DFT results

Er5Si3 (#193) by r²SCAN+rVV10 -> shear elastic modulus 63 GPa, E-modulus 151 GPa
PbSe (#141), carriers: electrons by HSE06 with spin-orbit coupling where it matters, at 300 K -> HSE06 electron DOS mass 0.61 m₀
GeSi3C4 (#115) by HSE06 -> theoretical E_gap 2.24 eV
RuCO3 (#167) by the Bethe-Salpeter equation for an X-ray absorption spectrum (on r²SCAN's bands) -> BSE absorption cross-section at the first O K-edge peak 1.85 Mb